Formula & Case & Functional & Remark & Core-level N 1s binding-energy shift (relative to the same atom without the defect) [eV] \\
\hline
amorphous HfO$_{2}$ layer between (001)-oriented TiN electrodes with an additional 5.2 oxygen atoms per square nanometre & N atom (bonded to 6 Ti at 2.11 to 2.14 Å; 3.5 Å from the defect's centre; 4.3 Å into the electrode from the electrode's outer plane) at interstitial H (3.2 Å into the electrode from the electrode's outer plane) in a stack & r2SCAN ΔSCF & atoms' shifts narrowly missed their lab check; one small model of the interface; the stack has a lower, rebuilt form & -0.05 \\